{"formula": "non-crystalline In-Zn oxide of metal composition In:Zn = 1:1", "case": "In atom (bonded to 4 O; 3.68 Å from the defect) at an O vacancy (charge +2; the missing O was bonded to 3 In and 1 Zn; nearest metals Zn at 1.8 Å, In at 2.5 Å, In at 2.7 Å, In at 2.7 Å and Zn at 3.0 Å)", "xc": "HSE06 on r²SCAN geometries", "remark": "such values missed their lab check, which had only other elements; a learned potential made the glass; includes a lasting rearrangement of the glass", "quadrupole coupling C_Q of ¹¹⁵In [MHz]": 322}
{"formula": "MgO", "sg": "Fm-3m", "case": "Ag on Mg's site, charge 0, spin 1/2, about D4h symmetry, nucleus: O with 5 Mg at 2.09 to 2.13 Å and 1 Ag at 2.14 Å, 2.14 Å from the atom with the most spin, mean of 2 alike", "xc": "HSE06", "principal ¹⁷O hyperfine value (smallest in size) [MHz]": -28.9, "principal ¹⁷O hyperfine value (middle in size) [MHz]": -28.9, "principal ¹⁷O hyperfine value (largest in size) [MHz]": -108, "core-polarization part of the isotropic ¹⁷O hyperfine coupling [MHz]": 21.6}
{"formula": "zinc monoxide", "case": "Mg_Zn-Li_i, charge +1, Cs symmetry, local vibrational mode: the 2nd highest of 5", "xc": "RPBE at r²SCAN's lattice", "remark": "its lab check passed, but had no case like this; may lie within the host's longitudinal optical band", "harmonic wavenumber [cm-1]": 585}
{"formula": "F interface diffusion at the Cu(111) ∥ β-Si3N4(0001) CSL interface", "case": "periodic interface cell with 9:1 surface cells, 0° between the lattices, Si3N4 strain -0.3% × -0.3%", "xc": "PBEsol", "remark": "the same calculation in r2SCAN missed its lab check; an idealized interface", "activation energy including any defect formation (along [-101]) [eV]": 2.02, "activation energy including any defect formation (along [1-21]) [eV]": 2.02, "activation energy in the easiest direction minus the bulk's [eV]": 0.81, "activation energy in the easiest direction minus the bulk's, plus the segregation energy [eV]": -1.40}
{"formula": "the reaction CH2C(O)CHC(CH)O* → CH2C(O)CHCO* + CH* on Pt(111)", "xc": "optB88-vdW//rev-vdW-DF2", "remark": "the same calculation in rev-vdW-DF2 missed its lab check", "activation barrier from the adsorbed reactant [eV]": 0.91}
{"formula": "W", "sg": "Im-3m", "case": "O-O pair (interstitial O), 108-site supercell, 2.26 Å apart, sharing 1 host neighbour, each O beside 4 W", "xc": "PBEsol on rescaled r²SCAN geometries", "remark": "not checked against measurements; the interaction reaches far, so further shells and periodic images may matter", "binding energy (positive if they attract) [eV]": 1.252}
{"formula": "hydroxylated bixbyite In2O3(111) with 3.4×10¹⁴ cm⁻² bridging OH groups", "case": "reaction OH* + N2H4 → NHNH2* + H2O (surface group's replacement), cell cross-section 1.78 nm² parallel to the surface", "xc": "r²SCAN+rVV10", "length of the new In-N bond in the product [Å]": 2.35}
{"formula": "amorphous SiO2 with 4.1 OH per nm²", "case": "band of the scissor of CH2 bonded to C and O (mixed with the antisymmetric deformation of CH3 bonded to C; one mode per cell) at the reacting site after the step O-H* + SiMe3(OEt) → O-SiMe2(OEt)* + CH4, 1.5 nm² cell", "xc": "PBEsol", "remark": "such values missed their lab check in r2SCAN+rVV10; one small patch, and a learned potential made the glass; the product may have lower forms", "harmonic wavenumber [cm-1]": 1441}
{"formula": "the aqueous half-reaction [Sn(C6H5O7)(OH)2(H2O)]⁻ + 2 H⁺ + 2 e⁻ ⇌ [Sn(C6H5O7)(H2O)]⁻ + 2 H2O", "case": "ligand, in any protonation state: citrate", "xc": "ωB97M-V/C-PCM//B3LYP-D4 with no outer waters", "remark": "the same calculation in ωB97M-V/SMD missed its lab check", "standard reduction potential vs SHE [V]": 0.26}
{"formula": "Mo2C", "sg": "Pbcn", "case": "Pt on Mo's site", "xc": "PBEsol on r²SCAN geometries", "remark": "not checked against measurements", "solution energy (against bulk Pt and bulk Mo) [eV]": 1.62}
{"formula": "m-zirconium(IV) oxide", "case": "vanadium-for-zirconium substitution, charge +2, spin 1/2, about C1 symmetry, nucleus: V with 6 O at 1.71 to 2.35 Å, part of the defect, 2.86 Å from the atom with the most spin", "xc": "r²SCAN on HSE06 geometries", "remark": "transition-metal guests' couplings missed their lab check; a lower, rearranged state exists", "isotropic ⁵¹V hyperfine coupling a [MHz]": -3.43, "axial ⁵¹V hyperfine coupling b (A∥ = a + 2b) [MHz]": 1.02}
{"formula": "amorphous phase of In-Ga-Zn-O with 2:3:1 cation stoichiometry", "case": "O atom (bonded to 1 In and 2 Ga; 3.69 Å from the defect) at an O vacancy holding one H (charge +1; as H on metal; the missing O was bonded to 2 In, 1 Ga and 1 Zn; nearest metals Ga at 2.1 Å, In at 2.2 Å, Zn at 2.3 Å, In at 2.9 Å and Ga at 3.5 Å)", "xc": "HSE06 on r²SCAN geometries", "remark": "such values missed their lab check; a learned potential made the glass", "quadrupole coupling C_Q of ¹⁷O [MHz]": 5.41}
{"formula": "one Ag adatom on the Co(0001) surface biaxially compressed by 1.5%", "xc": "RPBE", "remark": "the same calculation in r2SCAN+rVV10 missed its lab check on metal adatoms", "adsorption energy from the free atom (negative if bound) [eV]": -1.944}
{"formula": "tetragonal SrTiO3", "sg": "I4/mcm", "case": "Rh on Ti's site, net spin 2 μB at charge +1 and 1 μB at charge 0", "xc": "HISS", "remark": "depends on the cell's size; may include a distortion of the host itself; this method missed its lab check", "transition level above valence band (+1/0) [eV]": 1.11, "transition level below conduction band (+1/0) [eV]": 2.95}
{"formula": "reaction Ni(CH2CHCH2)(Cp)* → Ni(CH2CHCH2)* + (Cp)* on Ni/Si-terminated NiSi(111) precovered with 7.8 Ni per nm²", "case": "1.16 nm² of surface per periodic cell", "xc": "harmonic transition-state theory on RPBE//rev-vdW-DF2", "remark": "an adsorbed state may be short-lived; only an estimate, as no saddle converged; may be too fast, as any rise to the separated fragments isn't counted", "log10 of the forward rate constant in s⁻¹ (200 °C)": 12.7, "log10 of the forward rate constant in s⁻¹ (300 °C)": 12.8, "log10 of the forward rate constant in s⁻¹ (400 °C)": 12.8}
{"formula": "ordered Hf0.5Zr0.5O2", "sg": "No. 7", "case": "Si_Hf-O_i, polar orthorhombic phase, Hf and Zr in alternate (001) planes, charge +1, spin 1/2, about C1 symmetry, nucleus: O with 1 O at 1.31 Å and 1 Si at 1.83 Å, part of the defect and with the most spin", "xc": "HSE06", "remark": "this charge is never the stable one", "net p spin on the atom (in its PAW sphere) [electrons]": 0.485}
{"formula": "a bilayer of SnSSe (S-Sn-Se from the bottom) on SnS2 with its upper layer shifted 5/12 of the cell's long diagonal from AbC CaB stacking", "case": "sites lettered from the bottom, anions in capitals, strained to a common lattice, AbC AbC is at 1/3", "xc": "r²SCAN+rVV10", "remark": "not checked against measurements", "energy relative to AbC AbC stacking [meV per unit cell]": 10.99, "interlayer spacing between the facing atomic planes [Å]": 3.105, "electrostatic potential step (vacuum above minus below) [mV]": 302.4}
{"formula": "beta-trisilicon tetranitride", "case": "P_Si-O_i, overall spin moment 1 μB when the defect charge is -2, 0 μB when it is -3, metastable arrangement when it is -2", "xc": "HISS", "remark": "it has rearranged away from the named sites; one charge is never the lowest (negative U); this method missed its lab check", "transition level above valence band (-2/-3) [eV]": 3.77, "transition level below conduction band (-2/-3) [eV]": 2.85}
{"formula": "gas-phase abstraction Co(Me-amd)2 + H → Co(CH3NC(CH3)NCH2)(Me-amd) + H2", "case": "Me-amd: N,N'-dimethylacetamidinate", "xc": "ωB97X-D3(BJ)", "remark": "spin-contaminated", "activation entropy at 298 K and 1 bar (from separated reactants, triplet path) [J/(mol K)]": -122.9, "zero-point contribution to the activation enthalpy (from separated reactants, triplet path) [kJ/mol]": 5.3}
{"formula": "gaseous CrOBr3", "case": "name: tribromooxochromium", "xc": "binary-encounter-Bethe (BEB) theory on Hartree-Fock orbitals with an ωB97M-V threshold", "remark": "not checked against measurements; its ionization threshold is unsure", "total electron-impact ionization cross section at 12 eV [Å²]": 0.288}
{"formula": "polar o-Hf0.5Zr0.5O2 with 3.12% of the cations replaced by Ba and 1.56% of the O sites left vacant as compensation", "case": "film orientation (111), biaxial strain +1%, one Zr16Hf15BaO63 SQS, switching path: uniform, polar ↔ spacer layer swap", "xc": "r2SCAN", "remark": "not checked against measurements", "energy of the reversed state relative to the start, with the dopants left in place [meV per formula unit]": 20.7, "spontaneous polarization (half the charge switched along c) [μC/cm²]": 45.1}
{"formula": "the gas-phase ligand exchange TaBr5 + Al(N(CH3)2)3 → Ta(N(CH3)2)Br4 + Al(N(CH3)2)2Br", "xc": "PW6B95-D3(BJ)//ωB97X-D3(BJ)", "remark": "not checked against measurements", "transition-state enthalpy at 298 K (relative to the separated reactants, singlet path, step 2 of 2) [kJ/mol]": -113.1}
{"formula": "beta-gallium sesquioxide", "case": "Li_Ga-S_O, charge +1, spin 1/2, on the Ga site with 4 O at a mean 1.84 Å and the O site with 3 Ga at a mean 1.91 Å, about C1 symmetry, nucleus: O with 3 Ga at 1.84 to 1.97 Å, 2.78 Å from the atom with the most spin", "xc": "r²SCAN on HSE06 geometries", "remark": "this charge is never the stable one", "quadrupole coupling eQVzz/h of ¹⁷O [MHz]": 3.92, "net spin on the atom (in its Voronoi cell) [electrons]": 0.089}
{"formula": "non-crystalline In-Ga oxide of metal composition In:Ga = 2:1", "case": "Ga atom (bonded to 5 O at 1.87 to 2.07 Å), pristine, quenched model 4", "xc": "HSE06 on r²SCAN geometries", "remark": "such values missed their lab check; a learned potential made the glass", "quadrupole coupling C_Q of ⁷¹Ga [MHz]": 30.6}
{"formula": "zinc-blende GaAs", "sg": "F-43m", "case": "C on As's site next to Te on As's site, charge 0, Cs symmetry, local vibrational mode: the 2nd highest of 3", "xc": "PBEsol at r²SCAN's lattice", "harmonic wavenumber (64-site cell, one k-point) [cm-1]": 567}
{"formula": "non-crystalline In-Zn oxide of metal composition In:Zn = 2:1", "case": "O atom (bonded to 2 In and 1 Zn; 3.16 Å from the defect) at an O vacancy holding one H (charge +1; as H on metal; the missing O was bonded to 2 In and 2 Zn; nearest metals Zn at 1.8 Å, Zn at 2.0 Å, In at 2.1 Å, In at 3.0 Å and In at 3.7 Å)", "xc": "r2SCAN", "remark": "not checked against measurements; a learned potential made the glass; includes a lasting rearrangement of the glass; without the cell's charged background, about 0.2 eV higher per unit of positive charge; with the core hole its sign may differ", "initial-state O 1s binding-energy shift (relative to its element's mean in the defect-free film) [eV]": -0.01, "initial-state O 1s binding-energy shift (relative to the same atom without the defect) [eV]": 0.22}
{"formula": "aluminium nitride", "case": "Zr_Al-H_i, charge 0, Cs symmetry, local vibrational mode: the 2nd highest of 3", "xc": "RPBE at r²SCAN's lattice", "harmonic wavenumber [cm-1]": 1432}
{"formula": "cubic metallic silver", "sg": "No. 225", "case": "Ar on Ag's site at the 1/2⟨110⟩ edge dislocation, slip vector 1/2⟨110⟩ on (111), line sense along ⟨112⟩, one defect per 9.9 Å of dislocation length", "xc": "r²SCAN on PBEsol geometries", "remark": "this method missed its lab check", "binding energy to the dislocation (positive if they attract) [eV]": 0.51}
{"formula": "monoclinic hafnium(IV) oxide", "case": "Ta_Hf-H_i, charge +1, spin 1/2, about C1 symmetry, nucleus: Ta with 7 O at 2.06 to 2.19 Å and 1 H at 2.35 Å, part of the defect and with the most spin", "xc": "HSE06", "remark": "transition-metal guests' couplings missed their lab check; this charge is never the stable one; much of the isotropic part may be the PAW potential's error; the PAW potential made test molecules' isotropic parts too large; the orbital term is left out, and may be large; the isotropic part lacks core polarization; in a test radical the isotropic part was over 25% off the all-electron value", "isotropic ¹⁸¹Ta hyperfine coupling a [MHz]": -472}
{"formula": "outward migration of oxygen at Ir(111)", "case": "5.2 oxygen adatoms per square nanometer (3 per cell), all left on the surface but the most weakly bound, which reaches its best buried site no deeper than 2.15 Å from its best site 2.15 to 4.3 Å down", "xc": "RPBE on rescaled rev-vdW-DF2 geometries", "remark": "not checked against measurements; not the effective barrier, as the route passes a lower minimum that would trap the atom", "energy of the saddle point relative to the starting site (without zero-point energy) [eV]": 1.78}
{"formula": "sapphire (aluminum(III) oxide)", "case": "Hf_Al-Y_Al, charge +1, atom: Y with 9 O at 2.05 to 2.96 Å, part of the defect", "xc": "HSE06 ΔSCF on r²SCAN geometries", "remark": "such values missed their lab check, which had only other elements", "core-level Y 3d binding-energy shift (relative to Y on Al's site at charge 0) [eV]": 0.55}
{"formula": "hexagonal niobium disilicide", "sg": "No. 180", "case": "C40 crystal, shear plane (11-20), shear direction [0001], cell otherwise free to relax", "xc": "r2SCAN", "stiffness of the softest long-wavelength acoustic wave (at 14% shear strain) [GPa]": 101.6, "stiffness of the softest long-wavelength acoustic wave (at 17.5% shear strain) [GPa]": 69.4}